Calculated properties

| formula | symmetry | system | theory | result |
|---|---|---|---|---|
| Ti₂Ni₂Al (101) | P4/mbm | film thickness 9.6 Å | vdW-DF-cx | electronic DOS in a window of about ±0.2 eV centered on the Fermi energy 0.802 states/eV per atom |
| Hf3TiTe8 | R-3m | sheet, 3 layers | rev-vdW-DF2 | computed Eg 0.00 eV |